| Compound | Space group | System | Functional | Remark | Result |
|---|---|---|---|---|---|
| (001)-oriented CuIrS2 surface | C2/m | 12.2 Å thin film | PBEsol | - | E_vac − E_VBM 4.99 eV |
| CaGe2P2 | C2/m | - | BEEF-vdW | - | mean atomic volume 22.0 Å³/atom |
| InBP2 | R3m | - | PBEsol | without LO-TO splitting | highest Γ-point phonon frequency 722 cm⁻¹ |
| NbRuGe | P-6m2 | neutral Ru vacancy, 36-atom simulation cell | r2SCAN+D3(BJ)-ATM | - | density of states within about 0.4 eV of the Fermi energy 0.549 states/eV per atom |
| Zr3Mn2Au | P4/mmm | neutral Zr vacancy (14-fold site), 24-atom simulation cell | r2SCAN | - | average outward displacement of the defect's nearest neighbors 0.013 Å; displacement d_max of the most displaced host atom 0.154 Å |
| PdCu4Sb | F-43m | Li substituting for Cu, 1 in 16 | r2SCAN | - | substitutional energy -0.46 eV |
| KNaZnSe2 | - | film with its surfaces parallel to the (001) planes, ≈8-Å-thick layer, indices in the ordered crystal's lattice basis | LDA | - | electron affinity 3.06 eV |
| (110)-oriented Sc3ZnAl2 surface | P4/mmm | 4.6 Å thin film | r2SCAN | - | average distance from each atom to its closest neighbor 2.855 Å; z_max − z_min of the slab's atomic positions 3.227 Å; minimum interatomic distance 2.809 Å |
| AgCu2 | P-3m1 | - | SG4 | - | density of states within about 0.2 eV of the Fermi energy 0.293 states/eV per atom; mean magnitude of the group velocity on the Fermi surface 11.07 10⁵ m/s |
| Lu2CCl2 | R-3m | 2D sheet, 1-layer | PBEsol+D3(BJ) | - | electron effective mass 0.28 m₀ |
| W3Rh5 | Amm2 | neutral Rh-on-W antisite defect (site 3 of 3), Rh-rich environment, 32 atoms per supercell | HSE06 | doubtful: it includes the strain energy of another functional's geometry | defect formation enthalpy ΔHf -0.70 eV |
| NbNiSn | F-43m | neutral Nb vacancy, 24-atom cell | HSE06 | - | density of states within about 0.4 eV of the Fermi energy 0.459 states/eV per atom |
| CsTlTe | P3m1 | (11-20) surface, 7.5 Å film | HSE06 | - | calculated bandgap energy 1.61 eV |
| (001)-oriented MgY6Ru5 surface | Immm | 7.2 Å thin film | HSE06 | - | work function 3.63 eV |
| (11-20)-oriented Na2Ta2SeS3 surface | P3m1 | 6.8 Å thin film | PBEsol | - | average distance from each atom to its closest neighbor 2.499 Å; z_max − z_min of the slab's atomic positions 5.776 Å; minimum interatomic distance 2.357 Å |
| SrCaS2 | I41/amd | - | MACE-MPA-0 (machine-learned potential) | - | heat of formation -2.14 eV/atom |
| Au6Ag5Cu | Immm | neutral Au self-interstitial, 36-atom simulation cell | SOGGA | - | density of states within about 0.4 eV of the Fermi energy 0.282 states/eV per atom |
| wurtzite-derived BeSiN2 | - | As dopant on a N site (site 2 of 2), substitution level 1/32 | r2SCAN+D3(BJ) | doubtful: it includes the strain energy of another functional's geometry | substitutional energy 6.89 eV |
| layered LiMoO2 | R-3m | - | BEEF-vdW | - | density of states within about 0.2 eV of the Fermi energy 0.250 states/eV per atom; mean magnitude of the group velocity on the Fermi surface 6.377 10⁵ m/s |
| LaYAg2 | Fm-3m | - | PET-MAD-S 1.6 (machine-learned potential) | - | isotropic aggregate VP 3.291 km s⁻¹; transverse wave speed cT in a polycrystalline solid 1.556 km s⁻¹; Debye characteristic temperature from elastic data 176.2 K |
| ZrTiB4 | P6/mmm | (11-20) surface, 6.2 Å film | r2SCAN+D3(BJ) | - | density of states within about 0.2 eV of the Fermi energy 0.391 states/eV per atom |
| Y5Au4Al | P4/mmm | (110) surface, 7.5 Å film | GAM | doubtful | density of states within about 0.2 eV of the Fermi energy 0.970 states/eV per atom |
| Pb3Hf2SnO9 | P3m1 | Sb substituting for Pb (site 3 of 3), 1 in 9 | WC | - | calculated maximum bandgap in the neighbourhood of the Fermi energy 2.924 eV; calculated energy gap between occupied and unoccupied states 0.000 eV |
| YFe2AsP | Fmm2 | - | HISS+SOC | - | mean atomic volume 14.1 Å³/atom |